(110)-oriented CuSn4 surface in No. 68, slab thickness = 5.6 Å; r2SCAN meta-GGA; density of electronic states g(E) within roughly 0.2 eV on either side of the Fermi level 0.389 states/eV per atom
(010)-oriented ordered WGe0.5Si1.5 surface in No. 38, slab thickness = 6.9 Å; DFT (PBE) (remark: doubtful); density of electronic states g(E) within roughly 0.2 eV on either side of the Fermi level 0.624 states/eV per atom
ZrTaMo in No. 65; RPBE; density of electronic states g(E) within roughly 0.2 eV on either side of the Fermi level 1.156 states/eV per atom
(0001)-oriented 4H-Ag surface in No. 194, slab thickness = 11.7 Å; DFT-LDA; density of electronic states g(E) within roughly 0.2 eV on either side of the Fermi level 0.287 states/eV per atom
NbS2 in P-3m1, sheet, 3 layers; rSCAN; density of electronic states g(E) within roughly 0.2 eV on either side of the Fermi level 0.545 states/eV per atom
(0001)-oriented Sn surface in No. 194, 15.4 Å film with H-terminated surfaces; DFT (PBE); density of electronic states g(E) within roughly 0.2 eV on either side of the Fermi level 0.025 states/eV per atom
MoCoSi in F-43m, (110) surface, 5.8 Å film; DFT (PBEsol); density of electronic states g(E) within roughly 0.2 eV on either side of the Fermi level 0.616 states/eV per atom; largest local magnetic moment (spin contribution) 0.000 μ_B
PtPdGe2 in P21/m, (010) surface, 3.6 Å film; DFT (PBEsol); density of electronic states g(E) within roughly 0.2 eV on either side of the Fermi level 0.376 states/eV per atom
AuGa, (001) film, about 9 Å thick; rev-vdW-DF2 (remark: doubtful); density of electronic states g(E) within roughly 0.2 eV on either side of the Fermi level 0.386 states/eV per atom
fluorite-type NiSi2; SCAN; density of electronic states g(E) within roughly 0.2 eV on either side of the Fermi level 0.276 states/eV per atom; average band velocity magnitude at EF 6.691 10⁵ m/s
(110)-oriented ordered Hf0.25Ti0.75 surface in No. 123, slab thickness = 8.5 Å; r2SCAN+SOC; density of electronic states g(E) within roughly 0.2 eV on either side of the Fermi level 1.400 states/eV per atom
Al2Cu, thin (001)-oriented layer, roughly 13 Å in thickness, corresponding to a {111} face of the cubic parent; DFT (PBEsol); density of electronic states g(E) within roughly 0.2 eV on either side of the Fermi level 0.364 states/eV per atom
(010)-oriented RuTiO4 surface in No. 65, slab thickness = 13.3 Å; r2SCAN meta-GGA; density of electronic states g(E) within roughly 0.2 eV on either side of the Fermi level 0.314 states/eV per atom; spin polarization near EF -89.63 %; largest local magnetic moment (spin contribution) 1.132 μ_B
ordered GaAs0.5Sb0.5 in No. 160; DFT (PBEsol) (remark: doubtful); density of electronic states g(E) within roughly 0.2 eV on either side of the Fermi level 0.029 states/eV per atom
rock-salt HfC; DFT (PBE); density of electronic states g(E) within roughly 0.2 eV on either side of the Fermi level 0.141 states/eV per atom
CuBiOTe in No. 129; DFT (PBE) (remark: doubtful); density of electronic states g(E) within roughly 0.2 eV on either side of the Fermi level 0.075 states/eV per atom